First-principles data

Task: estimate the r²SCAN+rVV10 result for the (10-17) face of TlYTe2 (space group R-3m).
Answer: surface energy per unit area 0.43 J/m^2

Task: estimate the r2SCAN result for the (010) face of Hf2TiN (space group Immm).
Answer: surface energy per unit area 2.02 J/m^2

Task: estimate the r2SCAN result for the (010) face of Fe3Pt4Al (space group Pmmm).
Answer: surface energy per unit area 2.15 J/m^2

Task: estimate the r²SCAN+rVV10 result for the (231) face of Co4Pt (space group I4/m).
Answer: surface energy per unit area 2.58 J/m^2